DFT results

The (10-10) surface of MgCdZnS3 in P63mc (10.3 Å film) was studied in r2SCAN+SOC (remark: doubtful: it includes the strain energy of another functional's geometry), where its surface formation energy equals 0.8 J m-2.